Simulation summary

Calculations on tetragonal Sr5Bi3F (space group I4/mcm) with r2SCAN+rVV10 yield an rms atomic displacement of strontium per Cartesian direction at 0 K of 0.048 Å, an rms atomic displacement of bismuth per Cartesian direction at 0 K of 0.037 Å and an rms atomic displacement of fluorine per Cartesian direction at 0 K of 0.065 Å.